Relaxed structures from a DFT study of the reaction Ir(C2H4)2(Cp)* → Ir(cyclo[CCHCHCHCH])(C2H4)2* + H* on Ir(111) precovered with 3.7 NH per nm²

They can include metastable forms and reference structures, such as a clean host or a free molecule. Learned potentials proposed many of the starting structures, and made any amorphous part.

A slab (H6Ir150N6), relaxed in rev-vdW-DF2 with the first 100 atoms held:
162
Lattice="13.643 0 0 -6.8215 11.8152 0 0 0 30" pbc="T T F"
Ir 1.364 0.788 6
Ir 4.093 0.788 6
Ir 6.821 0.788 6
Ir 9.55 0.788 6
Ir 12.279 0.788 6
Ir 0 3.151 6
Ir 2.729 3.151 6
Ir 5.457 3.151 6
Ir 8.186 3.151 6
Ir 10.914 3.151 6
Ir -1.364 5.514 6
Ir 1.364 5.514 6
Ir 4.093 5.514 6
Ir 6.822 5.514 6
Ir 9.55 5.514 6
Ir -2.729 7.877 6
Ir 0 7.877 6
Ir 2.729 7.877 6
Ir 5.457 7.877 6
Ir 8.186 7.877 6
Ir -4.093 10.24 6
Ir -1.364 10.24 6
Ir 1.364 10.24 6
Ir 4.093 10.24 6
Ir 6.822 10.24 6
Ir 0 0 8.228
Ir 2.729 0 8.228
Ir 5.457 0 8.228
Ir 8.186 0 8.228
Ir 10.914 0 8.228
Ir -1.364 2.363 8.228
Ir 1.364 2.363 8.228
Ir 4.093 2.363 8.228
Ir 6.822 2.363 8.228
Ir 9.55 2.363 8.228
Ir -2.729 4.726 8.228
Ir 0 4.726 8.228
Ir 2.729 4.726 8.228
Ir 5.457 4.726 8.228
Ir 8.186 4.726 8.228
Ir -4.093 7.089 8.228
Ir -1.364 7.089 8.228
Ir 1.364 7.089 8.228
Ir 4.093 7.089 8.228
Ir 6.821 7.089 8.228
Ir -5.457 9.452 8.228
Ir -2.729 9.452 8.228
Ir 0 9.452 8.228
Ir 2.729 9.452 8.228
Ir 5.457 9.452 8.228
Ir 0 1.575 10.456
Ir 2.729 1.575 10.456
Ir 5.457 1.575 10.456
Ir 8.186 1.575 10.456
Ir 10.914 1.575 10.456
Ir -1.364 3.938 10.456
Ir 1.364 3.938 10.456
Ir 4.093 3.938 10.456
Ir 6.822 3.938 10.456
Ir 9.55 3.938 10.456
Ir -2.729 6.301 10.456
Ir 0 6.301 10.456
Ir 2.729 6.301 10.456
Ir 5.457 6.301 10.456
Ir 8.186 6.301 10.456
Ir -4.093 8.665 10.456
Ir -1.364 8.665 10.456
Ir 1.364 8.665 10.456
Ir 4.093 8.665 10.456
Ir 6.821 8.665 10.456
Ir -5.457 11.027 10.456
Ir -2.729 11.027 10.456
Ir 0 11.027 10.456
Ir 2.729 11.027 10.456
Ir 5.457 11.027 10.456
Ir 1.364 0.788 12.684
Ir 4.093 0.788 12.684
Ir 6.821 0.788 12.684
Ir 9.55 0.788 12.684
Ir 12.279 0.788 12.684
Ir 0 3.151 12.684
Ir 2.729 3.151 12.684
Ir 5.457 3.151 12.684
Ir 8.186 3.151 12.684
Ir 10.914 3.151 12.684
Ir -1.364 5.514 12.684
Ir 1.364 5.514 12.684
Ir 4.093 5.514 12.684
Ir 6.822 5.514 12.684
Ir 9.55 5.514 12.684
Ir -2.729 7.877 12.684
Ir 0 7.877 12.684
Ir 2.729 7.877 12.684
Ir 5.457 7.877 12.684
Ir 8.186 7.877 12.684
Ir -4.093 10.24 12.684
Ir -1.364 10.24 12.684
Ir 1.364 10.24 12.684
Ir 4.093 10.24 12.684
Ir 6.822 10.24 12.684
Ir 2.727 -0.001 14.888
Ir 1.358 2.369 14.9
Ir 4.096 2.36 14.897
Ir 6.829 2.356 14.895
Ir 9.553 2.368 14.904
Ir 12.268 2.362 14.913
Ir -2.728 4.728 14.869
Ir -0.009 4.722 14.905
Ir 2.722 4.73 14.897
Ir 5.458 4.725 14.891
Ir 8.197 4.731 14.901
Ir -4.082 7.09 14.911
Ir -1.354 7.081 14.924
Ir 1.366 7.102 14.905
Ir 4.088 7.097 14.912
Ir 6.814 7.097 14.897
Ir -2.721 9.445 14.907
Ir -5.458 9.452 14.906
Ir 0 9.451 14.869
Ir 2.731 9.462 14.924
Ir 5.456 9.456 14.868
Ir -1.366 11.8 14.906
Ir 1.356 11.81 14.909
Ir 4.099 11.814 14.899
Ir 6.824 11.807 14.91
Ir -0.003 1.58 17.067
Ir 2.731 1.637 17.075
Ir 5.464 1.566 17.067
Ir 4.143 3.909 17.081
Ir 6.831 3.935 17.069
Ir 5.451 6.251 17.066
Ir 8.149 6.332 17.069
Ir 2.724 11.039 17.149
Ir -0.054 11.051 17.148
Ir 8.155 1.612 17.176
Ir 10.939 1.557 17.157
Ir -1.366 3.896 17.16
Ir 1.37 3.897 17.169
Ir 9.503 3.967 17.158
Ir 0.012 6.29 17.151
Ir 2.771 6.305 17.174
Ir -2.724 6.358 17.151
Ir -4.1 8.645 17.163
Ir -1.36 8.626 17.156
Ir 4.044 8.639 17.151
Ir 6.826 8.617 17.164
Ir 1.404 8.692 17.164
Ir 5.499 11.042 17.15
Ir -5.457 11.075 17.163
Ir -2.733 11.086 17.166
N 9.541 0.802 18.407
N -2.735 4.751 18.369
N 1.385 5.495 18.4
N 5.443 9.434 18.369
N -0.001 9.459 18.387
N -4.095 10.256 18.398
H 9.543 0.81 19.431
H -2.742 4.76 19.394
H 1.392 5.478 19.424
H 5.444 9.426 19.393
H -0.008 9.464 19.412
H -4.1 10.255 19.422
